Simulation summary

Formula; Space group; Case; Method; Remark; Result
Ag3Pt; Pm-3m, No. 221; -; PBEsol + Boltzmann transport; the same calculation in r2SCAN missed its lab check; "electron-phonon resistivity ρe-ph at T = 295 K 2.71 μΩ-cm; electron-phonon resistivity ρe-ph at T = 373 K 3.39 μΩ-cm; electron-phonon resistivity ρe-ph at T = 673 K 5.81 μΩ-cm"
Si; -; Ga-vacancy complex (Ga_Si–V_Si), net spin 0 μB at charge +1 and 1 μB at charge 0; DD-r2SCAN + one-dimensional multiphonon theory with HSE06 coupling; "the carrier changes its orbital on the way; such values missed their lab check badly, and real capture can be far faster"; hole capture cross section by direct multiphonon emission at 300 K for the defect in charge state 0 2.3e-14 cm²
reaction 3 Ir(EtCp)(cod)(g) + 10 SiH3Cl(g) → Ir3Si5(s) + 3 cyclo[C(CHCH3)CHCHCHCH](g) + 3 CHCCCH(g) + 5 SiCl2(g) + 6 C2H2(g) + 51/2 H2(g); -; cod: 1,5-cyclooctadiene; ωB97M(2) with measured sublimation enthalpies and rev-vdW-DF2's formation energy of the solid; the same calculation in ωB97M-V missed its lab check; ΔH(298 K) of reaction 34.50 eV
MeSO3H adsorbed on α-cristobalite SiO2(101) with 2.4 OSiMe3 and 2.4 OH per nm²; -; coverage 0.61 per nm², intact; r2SCAN+rVV10; "distant slab atoms move, so it may depend on the cell's size; one of several forms of this termination"; "substrate deformation energy E_def,sub 0.30 eV; E_def(adsorbate) 0.10 eV; E_int between the deformed adsorbate and surface -1.21 eV; nonlocal dispersion contribution to the adsorption energy -0.39 eV"
amorphous Al2O3 with 7.2 F atoms/nm²; -; "surface F atom (bonded to Al; accepting an H bond from Br; 0.4 Å above the adsorbate-free surface's top heavy atom) beside intact adsorbed HBr, coverage 0.90 per nm²"; PBEsol ΔSCF on r2SCAN+rVV10 geometries; "its lab check passed, but had no case like this; one small patch, and a learned potential made the glass; the surface is metastable, as it has a lower form; a bond of the surface opens"; EB(F 1s) (adsorbate-free surface E_vac = 0, calibrated to one experimental line) 691.82 eV
AsGa; -; Al interstitial, charge +3, no free-carrier scattering, 1e20 defects/cm³, 300 K, relaxation-time approximation; HSE06 (partly with r2SCAN force constants) + T-matrix and Boltzmann transport; "the same calculation in r2SCAN missed its lab check on dopants that give free carriers; the defect's scattering is probably a little low"; "phonon frequency at 50% cumulative lattice thermal conductivity 1.3 THz; mean free path below which phonons carry 50% of the heat 400 nm"
bare Mo(110) versus 4H-SiC(0001), with one OH on each top Si atom; -; "initial uptake of MoCl5 after the inhibitor (dimethylamino)trimethylsilane (100 Pa; a layer with a one-molecule gap in each cell wherever it stays), precursor at 10 Pa"; transition-state theory on optB88-vdW//r2SCAN+rVV10 (no better than guessing on published processes); "r2SCAN+rVV10 missed its lab check on sticking probabilities; first steps on ideal surfaces, not a film's selectivity; this approach missed its lab check on selectivity; uptake on Mo(110) may be too high; uptake on hydroxylated SiC may be too high"; "log10(rate on Mo(110) / rate on hydroxylated SiC) at 250 °C 7.3; log10(rate on Mo(110) / rate on hydroxylated SiC) at 400 °C 7.1; log10(rate on Mo(110) / rate on hydroxylated SiC) at 550 °C 6.9"
HfO2-on-SiO2 dielectric stack on the (001) surface of silicon; -; mean line of the regular O atoms inside the amorphous SiO2 on the channel's upper face in a stack; PBEsol ΔSCF on HSE06 geometries; one small model of the interface; E_VBM(Si) − ECL(O 1s), calibrated to one experimental line 532.44 eV
slab of hexagonal wurtzite AlN(0001) in contact on both sides with the Ti-terminated surface of short-circuited TiB2(0001) electrodes; -; 8 cation planes thick, AlB2-type TiB2 strained to fit the film, abrupt single-domain model; r2SCAN+rVV10; not checked against measurements; "out-of-plane zero-field polarization of the structure at the film center, relative to the layered hexagonal phase 140.0 μC cm⁻²; electric displacement at the centre of the film 144.7 μC cm⁻²; out-of-plane strain at the film centre with respect to bulk constrained to the same in-plane lattice 0.4 %; bulk ⟨Δz⟩ (mean out-of-plane polar cation–anion offset) 0.59 Å"
pre-reaction complex of the gas-phase reaction Si(CH3)3(OCH3) + Si(NH2)(OSiH3)3 → Si(CH3)3(NHSi(OSiH3)3) + CH3OH; -; "singlet; second reactant: a molecular model of an amino group on oxide; surface modeled: silicon oxynitride"; PBE0-D3(BJ)//ωB97X-D3(BJ); not checked against measurements; enthalpy minus the summed enthalpies of the isolated reactants, all at 298 K -31.1 kJ/mol
the gas-phase dissociative electron attachment e⁻ + AlH2(NEt2) → AlH(NEt2) + H⁻; -; -; CCSD(T)//ωB97X-D3(BJ); not checked against measurements; 0 K thermochemical limit for the reaction 2.94 eV
N2H4 adsorbed on Ir(111) precovered with 3.1 acac per nm²; -; 1.61 nm² cell, acac: acetylacetonate; RPBE//rev-vdW-DF2; "the same calculation in rev-vdW-DF2 missed its lab check on clean surfaces; the layer rearranges into a higher form than its reference, and a lower one may exist; the layer has a lower arrangement that the search missed; the search may have missed a lower arrangement of the layer; the clean surface's cell may differ in width"; ΔE_ads relative to the clean surface (positive = weaker adsorption) 0.78 eV
dissociative ionization of gaseous WO2(OH)2 into WO(OH)2 + O⁺ + 2 e⁻ by electron impact; -; -; r2SCAN-D4//ωB97X-D3(BJ); not checked against measurements; 0 K thermochemical limit for the reaction 21.07 eV
bimolecular gas-phase abstraction step CH3 + WO2Cl2 → CH3Cl + WO2Cl; -; -; transition-state theory with Eckart tunneling on r2SCAN-D4//ωB97X-D3(BJ); "not checked against measurements; strong spin-orbit coupling is left out"; "base-10 logarithm of the limiting high-pressure rate constant k∞ in cm³ molecule⁻¹ s⁻¹ at 100 °C -24.9; base-10 logarithm of the limiting high-pressure rate constant k∞ in cm³ molecule⁻¹ s⁻¹ at 200 °C -21.4; base-10 logarithm of the limiting high-pressure rate constant k∞ in cm³ molecule⁻¹ s⁻¹ at 300 °C -19.2; base-10 logarithm of the limiting high-pressure rate constant k∞ in cm³ molecule⁻¹ s⁻¹ at 400 °C -17.6"
amorphous SiOₓ with x = 1.5 (modelled as Si44O66); -; reaction Si-O + HF → Si-F + H-O of one molecule with one Si-O bond, at the bond with the lowest transition state found; r2SCAN on r2SCAN+rVV10 geometries; "barely checked against measurements; the glass is a bond-switching model; probably about 0.2 eV too low, to judge by coupled cluster on molecules"; barrier height from the molecule's lowest-energy configuration adjacent to the bond 0.75 eV
LaSi2; I4_1/amd, No. 141; stoichiometric crystal; RPBE + transition-state theory with r2SCAN vibrations; "the same calculation in r2SCAN missed its lab check on diffusion in compounds; leaves out a mechanism that could be faster; a lower path may exist"; "activation energy for net-transport (non-tracer) diffusion of whole formula units along the c axis at 300 °C 3.16 eV; log10 Dc of whole formula units (Dc in cm²/s, net transport along c, not tracer) at 100 °C -42.7; log10 Dc of whole formula units (Dc in cm²/s, net transport along c, not tracer) at 300 °C -27.8; log10 Dc of whole formula units (Dc in cm²/s, net transport along c, not tracer) at 400 °C -23.7"
gas-phase dissociation Mo(NtBu)2Cl2 → Mo(NtBu)2Cl + Cl; -; -; r2SCAN-D4//ωB97X-D3(BJ); not checked against measurements; bond strength (BDE, 0 K) 4.32 eV
diamond (C); -; N interstitial; HSE06; "a lower state may be missing; this method missed its lab check"; "most positive thermodynamically stable charge state 1 e; lowest thermodynamically stable charge state -1 e"
bare Mo(110) surface; -; reaction SiCl4 → SiCl3* + Cl* (dissociative adsorption), 1.12 nm² cell; transition-state theory on rev-vdW-DF2//r2SCAN+rVV10; r2SCAN+rVV10 missed its lab check on barriers; "log k (base 10, s⁻¹) referenced to the adsorbed state, T = 100 °C 11.8; log k (base 10, s⁻¹) referenced to the adsorbed state, T = 200 °C 12.0; log k (base 10, s⁻¹) referenced to the adsorbed state, T = 300 °C 12.0; log k (base 10, s⁻¹) referenced to the adsorbed state, T = 400 °C 12.1"
Br atom transfer from adsorbed SiBr2I to the Si-terminated Mo5Si3(110) surface, leaving SiBrI*; -; -; harmonic transition-state theory on RPBE//rev-vdW-DF2; the saddle has no imaginary mode on a rigid slab; "log10(k1/s⁻¹), forward step, T = 200 °C 13.0; log10(k1/s⁻¹), forward step, T = 300 °C 13.1; log10(k1/s⁻¹), forward step, T = 400 °C 13.1; log10 kb (s⁻¹ per site, unit coverages) at 300 °C 1.8"
AlN(10-10) (clean surface); -; C atom (bonded to 3 H and Al, and to Al of the surface) of intact adsorbed AlMe2Cl, coverage 1.08 per nm²; HSE06 ΔSCF on r2SCAN+rVV10 geometries; "its lab check passed, but had no case like this; at best metastable, as a reacted form is lower"; EB(C 1s) (adsorbate-free surface E_vac = 0, calibrated to one experimental line) 289.30 eV
reaction Al(Cp)* → Al* + (Cp)* on Al-terminated Al3Ti(110); -; -; rev-vdW-DF2; this method puts whole depositions too far uphill; ΔE_rxn (species adsorbed separately) 0.42 eV
wurtzite Al0.67Sc0.33N doped with 8.33% La on the cation sites; -; (0001) film at -3% biaxial strain, one quasi-random Al28Sc16La4N48 cell; LDA; not checked against measurements; "unit-cell dimension a 3.208 Å; lattice parameter c 5.199 Å"
gaseous AlMe2(hfac); -; name: (hexafluoroacetylacetonato)dimethylaluminium; ωB97M-V//ωB97X-D3(BJ); -; "C 2p weight in the excess-electron MO of the relaxed anion 64 %; O 2p weight in the excess-electron MO of the relaxed anion 27 %; F 2p weight in the excess-electron MO of the relaxed anion 5 %; fraction of the relaxed anion's excess-electron orbital outside the occupied free-atom shells 4 %; r_rms of the extra electron's orbital in the relaxed anion 1.9 Å"